DFT results

Crystal, Space group, System, Theory, Remark, Result
gas-phase reaction Ru(EtCp)(dmpd) + HF → Ru(EtCp)F + Hdmpd, -, "dmpd: 2,4-dimethylpentadienyl", PBE0-D3(BJ), -, imaginary frequency of the transition state (absolute value) 426 1/cm; TS F-H bond distance (cleaving bond) 1.087 angstrom; TS Ru-C bond distance (cleaving bond) 3.475 angstrom; RTS(C-H) for bond formation 1.471 angstrom; RTS(Ru-F) for bond formation 2.180 angstrom
La-substituted wurtzite Al0.67Sc0.33N (16.7% cation-site substitution), -, "(0001) film, +1% biaxial strain, one Al24Sc16La8N48 SQS", r2SCAN+rVV10, -, effective coordination number of N 3.4; average bond length of N 1.998 angstrom
amorphous SiO2, -, "reaction Si-O + H2 → Si-H + H-O of one molecule with one Si-O bond, at one 1.63 Å bond picked as typical, with the attacked Si bonded to 4 O, and the leaving O to 2 Si at an angle of 128° to the bond", r2SCAN on r2SCAN+rVV10 geometries, not checked against measurements; a learned potential made the glass, initial-state energy (molecule next to the bond) referenced to the free gas and the bare glass -0.05 eV
silicon (100) surface in the 2×1 reconstruction with one fluorine atom at each end of every dimer, -, "etch step (*Si)2(*SiF)SiF + H2O(g) → (*Si)2(*SiF)Si(OH) + HF(g) (H2O replacing F), 1.18 nm² supercell", transition-state theory on rev-vdW-DF2//r2SCAN+rVV10, r2SCAN+rVV10 missed its lab check on barriers, log₁₀ of the barrier-crossing rate (s⁻¹ per free site) from the gas phase at 25 °C and 1 Torr -5.9; log₁₀ of the barrier-crossing rate (s⁻¹ per free site) from the gas phase at 250 °C and 1 Torr -2.4; log₁₀ of the barrier-crossing rate (s⁻¹ per free site) from the gas phase at 600 °C and 1 Torr -0.4; log10 of the rate constant in s⁻¹ for passage from the adsorbed state through the TS at 25 °C -4.2; log10 of the rate constant in s⁻¹ for passage from the adsorbed state through the TS at 250 °C 2.8; log10 of the rate constant in s⁻¹ for passage from the adsorbed state through the TS at 600 °C 6.5
amorphous InGaZnO4 (cooled at 3 K/ps), -, "O atom (bonded to 2 In and 1 Zn; 3.16 Å from the defect) at interstitial H (charge -1; as a hydroxyl; nearest metals Ga at 2.5 Å, Zn at 2.5 Å, In at 2.6 Å, In at 2.6 Å and Zn at 3.3 Å)", DFT-r2SCAN, "not checked against measurements; a learned potential made the glass; it may ionize in a larger cell; metals trap two of the electrons, and in HSE06 such forms are almost never as stable as charge +1; without the cell's charged background, about 0.2 eV higher per unit of positive charge; with the core hole its sign may differ", O 1s BE shift (initial state only) vs. mean O BE of the defect-free film -0.82 eV; initial-state oxygen 1s core-electron binding energy minus that of the same atom without the defect -0.36 eV
monoclinic ZrO2, P21/c, "Ga on Zr's site, charge -1, no free-carrier scattering, 1e20 defects/cm³", PBEsol (partly with r2SCAN force constants) + T-matrix and Boltzmann transport, the same calculation in r2SCAN missed its lab check on dopants that give free carriers; the defect's scattering is probably a little low; the host's anharmonic force constants fit less well than usual, average rate of phonon scattering by defects at 1.5 THz from bond-stiffness changes alone 2.4 ns⁻¹; average rate of phonon scattering by defects at 2 THz from bond-stiffness changes alone 11 ns⁻¹; average rate of phonon scattering by defects at 3 THz from bond-stiffness changes alone 93 ns⁻¹; average rate of phonon scattering by defects at 4 THz from bond-stiffness changes alone 98 ns⁻¹; average rate of phonon scattering by defects at 6 THz from bond-stiffness changes alone 87 ns⁻¹; average rate of phonon scattering by defects at 8 THz from bond-stiffness changes alone 110 ns⁻¹
clean GaN (10-10), -, "reaction Si (adatom) + Ga (top layer) → Si (top layer) + Ga (adatom) (an adatom's exchange into the top layer), surface cell area 1.32 nm²", r2SCAN+rVV10, not checked against measurements, barrier height 0.83 eV; reverse barrier 2.32 eV
the gas-phase ligand exchange Ti(N(CH3)2)3Cp + BH3 → TiH(N(CH3)2)2Cp + BH2N(CH3)2, -, -, ωB97X-D3(BJ), -, "entropy of the singlet transition state for step 2 of 2 relative to the separated reactants at 298 K and 1 bar -177.7 J/(mol K); ΔZPE‡ relative to separated reactants (singlet path, step 2 of 2) 15.4 kJ mol⁻¹"
reaction SiC* → C* + Si* on Si-terminated MnP-type RhSi(011) (axes b < a < c), -, -, harmonic transition-state theory on optB88-vdW//rev-vdW-DF2, the same calculation in rev-vdW-DF2 missed its lab check on barriers; the surface itself rearranges, log10(kf/s⁻¹) at 200 °C 8.6; log10(kf/s⁻¹) at 300 °C 9.4; log10(kf/s⁻¹) at 400 °C 9.9
the reaction AlH* → Al* + H* on W(110), -, -, harmonic transition-state theory on optB88-vdW//rev-vdW-DF2, the same calculation in rev-vdW-DF2 missed its lab check on barriers, "log10(kf/s⁻¹) at 200 °C 12.4; log10(kf/s⁻¹) at 300 °C 12.5; log10(kf/s⁻¹) at 400 °C 12.5; log₁₀(k_−1/s⁻¹), reverse step, per site with θ = 1 for each reacting adsorbate, T = 300 °C 10.2"
pristine C54-TiSi2(001), -, "reaction Si(nPr)(OMe)3 → C6H15O3Si* + H* (by C-H scission; Si(nPr)(OMe)3 = trimethoxy(propyl)silane), 1.57 nm² surface unit cell", r2SCAN+rVV10, this method missed its lab check on barriers; the slab has a lower form, transition-state energy relative to the separated reactants -0.92 eV
wurtzite AlN, "P63mc, No. 186", "Ag incorporated on the Al sublattice, minimum-energy configuration at every charge state", DFT-HSE06, not checked against measurements, "formation energy relative to the unstrained crystal at -1.5% hydrostatic volume strain, defect charge 0 174 meV; formation energy relative to the unstrained crystal at +1.5% hydrostatic volume strain, defect charge 0 -171 meV; formation energy at +2% (001) biaxial strain relative to the unstrained crystal, q = 0 -396 meV; strain-induced shift in formation energy for the lowest-energy defect orientation, uniaxial stress along [100], -1% strain, q = 0 29 meV; strain-induced shift in formation energy for the lowest-energy defect orientation, uniaxial stress along [100], +1% strain, q = 0 -114 meV"
a-Si3N4 slab terminated by NH2 (4.3 nm⁻²) and NH (4.3 nm⁻²), -, "reaction Mo(CO)6 → MoC6O6(NH2)* (in which the surface's Si-N bond parts, with what it took from the surface in brackets) at a full inhibitor layer of butyltrihydroxysilane (bound by Si(nBu)(OH)3 + NH2* → SiC4H11O3* + NH3; 3.4 per nm²), 1.16 nm² surface unit cell", HSE06-D3(BJ)//r2SCAN+rVV10, "not checked against measurements; from a constrained structure, not a true saddle; its edge-sharing tetrahedra may be unusually reactive; one patch of a glass that a learned potential made; the slab has a lower form", "transition-state energy relative to the separated reactants 3.96 eV; transition-state energy relative to the adsorbed state 4.49 eV; shift of the transition-state energy by the inhibitor, inhibited less uninhibited surface, each at its best site 3.08 eV"
bare Mo(110), -, "reaction BuSH → C4H9S* + H* (BuSH = butanethiol), 1.12 nm² cell, gas at 10 Pa", transition-state theory on rev-vdW-DF2//r2SCAN+rVV10, this method missed its lab check on sticking probabilities; with estimated vibrations, "common logarithm of the net per-site reaction rate in s⁻¹ at 150 °C, competition from other reactions ignored 4.4; common logarithm of the net per-site reaction rate in s⁻¹ at 250 °C, competition from other reactions ignored 4.4; common logarithm of the net per-site reaction rate in s⁻¹ at 350 °C, competition from other reactions ignored 4.3; common logarithm of the net per-site reaction rate in s⁻¹ at 450 °C, competition from other reactions ignored 4.3"
"Al2O3(0001) (α phase, clean surface)", -, "ordered monolayer of the thiol C11H25NS (R-SH → RS* + H*, R = 11-aminoundecyl, H* on a surface anion)", r2SCAN+rVV10 on rev-vdW-DF2 geometries, "not checked against measurements; a small difference, which magnifies errors", differential reaction energy per molecule from 2.56 to 3.41 molecules/nm² (negative = favorable) -2.5 eV; differential reaction energy per molecule from 3.41 to 5.11 molecules/nm² (negative = favorable) -2.4 eV
Si4O5N2 (amorphous), -, "reaction Si-N + HF → Si-F + H-N of one molecule with one Si-N bond, N bound to 3 Si is displaced from Si with 2 O and 2 N ligands, at a single representative 1.73 Å bond forming Si–N–Si angles of 131° and 131°", r2SCAN+rVV10, this method missed its lab check on reaction energies; a learned potential made the glass; the attacked bond doesn't fully break, "ΔG of reaction at 25 °C, 1 bar per gas 0.24 eV; ΔG of reaction at 400 °C, 1 bar per gas 0.84 eV; ΔG of reaction at 900 °C, 1 bar per gas 1.61 eV"
"Hf(NEtMe)4 adsorbed on hydroxylated monoclinic HfO2(-111), with 2.3 terminal OH and 2.3 bridging OH per nm²", -, "molecular adsorbate, areal density 0.76 nm⁻²", RPBE-D3//r2SCAN+rVV10, not checked against measurements, ΔE_ads (negative means binding) -1.80 eV
"GeH2(SiH3)-SiH3 + HO2⁻ reaction in aqueous solution (Ge–Si bond oxidation, SiGe cluster model)", -, "1 further explicit water, etchant at 1 mol/L, multistep oxidation", ωB97M-V/C-PCM//B3LYP-D4, "this method missed its lab check; with so few waters the separated reactants lie too high, so the etchant seems too reactive; ωB97M-V's barriers for Ge and SiGe are far above those from measured etch rates", "free energy of activation ΔG_act (25 °C, max. rise from reactants or any prior minimum) 35.5 kJ mol⁻¹; log₁₀(k_TST/s⁻¹) per bond (25 °C, [etchant] = 1 M) 6.6"
the gas-phase dissociation GeH3F⁺ (rearranged) → GeH3 + F⁺, -, -, ωB97M-V//ωB97X-D3(BJ), not checked against measurements, fragmentation energy at 0 K 12.71 eV
Ca/Ti co-substituted wurtzite AlN with cation-site fractions of 12.5% Ca and 12.5% Ti, -, "fully relaxed Al36Ca6Ti6N48 supercell, one special quasi-random structure", r2SCAN+rVV10, the same calculation in HSE06 missed its lab check, calculated bandgap (counting any defect levels) 1.42 eV
"amorphous multicomponent oxide with In, Ga and Zn cations in a mole ratio of 1:4:1", -, "Zn atom (bonded to 4 O; to 5 O without the defect; 3.24 Å from the defect) at interstitial H (charge -1; as H on metal; nearest metals Ga at 1.6 Å, Ga at 2.9 Å, Ga at 3.1 Å, In at 3.2 Å and In at 3.2 Å)", LAK on r2SCAN geometries, such values missed their lab check; a learned potential made the glass; usually not the lowest form at this charge; includes a lasting rearrangement of the glass, ⁶⁷Zn C_Q 16.9 MHz
extra Zn atom in OSG (SiCOH) with a CH3:Si ratio of 1:3, -, "q = +1, midgap Fermi level, mean over the most stable site in each supercell", r2SCAN+rVV10 on r2SCAN geometries, not checked against measurements; the glass is a bond-switching model, solution energy relative to bulk Zn 2.33 eV; solution energy relative to a free Zn atom 0.64 eV
amorphous ternary oxide containing indium and zinc in a mole ratio of 1 to 2, -, "O atom (bonded to 1 In and 3 Zn; 3.52 Å from the defect) at interstitial H (charge -1; as a hydroxyl; nearest metals Zn at 2.5 Å, Zn at 2.5 Å, Zn at 2.7 Å, In at 2.9 Å and Zn at 3.1 Å)", HSE06 on r2SCAN geometries, "such values missed their lab check; a learned potential made the glass; it may ionize in a larger cell; metals trap two of the electrons, and in HSE06 such forms are almost never as stable as charge +1; includes a lasting rearrangement of the glass", NQCC C_Q for ¹⁷O -1.10 MHz
polar orthorhombic (Pca21) Hf0.5Zr0.5O2 with Ce on 18.8% of the cation sites, -, "stress-free, one quasi-random Hf13Zr13Ce6O64 cell", HSE06 on r2SCAN+rVV10 geometries, not checked against measurements, calculated bandgap (counting any defect levels) 3.79 eV
wurtzite-phase Al0.75Sc0.25N in which 2.08% of the anions are replaced by carbon and 2.08% by oxygen, -, "zero external stress, random alloy modelled by one Al36Sc12CN46O SQS, no domain walls", DFT (LDA), not checked against measurements, "e33 2.66 C/m2; e31 -0.82 C/m2; e15 -0.28 C/m2; thin-film piezoelectric stress constant e31,f (clamped) -2.44 C/m2"
gaseous IrOF4, -, name: tetrafluorooxoiridium, binary-encounter-Bethe (BEB) theory on Hartree-Fock orbitals with an ωB97M-V threshold, not checked against measurements; its ionization threshold is unsure; Hartree-Fock's electronic state may differ from DFT's, total electron-impact ionization cross section Q_ion(200 eV) 8.02 Å²; total electron-impact ionization cross section Q_ion(500 eV) 5.43 Å²; total electron-impact ionization cross section Q_ion(1000 eV) 3.49 Å²
single Rh adatom on Rh(111) with a 3:1 Rh:Cr mixed surface layer, -, -, r2SCAN+rVV10, this method missed its lab check on metal adatoms; the program warned about an electronic state; the added element's arrangement is assumed, energy of adsorption from the free atom (negative for stable adsorption) -4.319 eV
antipolar Pbca-ZrO2 with 6.25% of the host cations replaced by indium and 1.56% of the oxygen sites left vacant to compensate, -, "fully relaxed Zr30In2O63 supercell, one special quasi-random structure", r2SCAN+rVV10, -, average QTAIM atomic charge of In 2.01 e; average QTAIM atomic charge of Zr 2.69 e; average QTAIM atomic charge of O -1.34 e
Cu, Fm-3m, "N-S pair (interstitial N and S on Cu's site), 108-site supercell, 3.36 Å apart, sharing no host neighbours, N beside 6 Cu", DFT-r2SCAN, -, excess relaxation volume of the pair over the two separated defects combined 0.8 Å^3; greatest distance moved by a host atom 0.17 angstrom; Bader charge on N -1.22 e; closest N-Cu contact 1.90 angstrom; Bader charge on S -0.74 e; closest S-Cu contact 2.35 angstrom
O vacancy with 2 added F atoms near the amorphous Al2O3/amorphous InGaZnO4 interface, -, at a depth of 5.1 Å in amorphous Al2O3 from interface 1, DFT-HSE06, one site in one model; shallow levels aren't counted, Fermi-level-independent charge state in the band gap of amorphous InGaZnO4 0.00 e
the first intermediate in the aqueous cleavage of the Si-O bond of SiF3-OSi(OH)F2 (a cluster model of SiO2) by HF2⁻, -, "3 further explicit waters, etchant at 1 mol/L, associative path; at this point: adduct", B3LYP-D4/C-PCM, -, internuclear distance of the scissile Si–O bond to the leaving group 1.659 angstrom
monoclinic Ca6Cu2Sn7, "C2/m, No. 12", "r²SCAN geometry, b < c < a setting", DFT-r2SCAN, -, mean Fermi velocity vF 7.55 ×10⁵ m/s